First-principles data

## orthorhombic Hf0.5Zr0.5O2 between TiN(111) electrodes with 5.6 more O per nm², Zr atom (bonded to 5 O at 2.01 to 2.19 Å; 2.1 Å from the defect's centre; 3.0 Å into the orthorhombic Hf0.5Zr0.5O2 from the electrode's outer plane that the polarization points away from) at an O vacancy (4.0 Å into the orthorhombic Hf0.5Zr0.5O2 from the electrode's outer plane that the polarization points away from) in a stack
LAK ΔSCF on r²SCAN geometries results
remark: atoms' shifts narrowly missed their lab check; one small model of the interface; the oxide has a head-to-head domain wall; a final state screened by an electron from the metal, up to 1 eV under the poorly screened one; the oxide's binding energies are probably too high
Fermi-referenced Zr 3d binding energy of the solid minus the vacuum-referenced value for ZrF$_{4}$ gas: -9.54 eV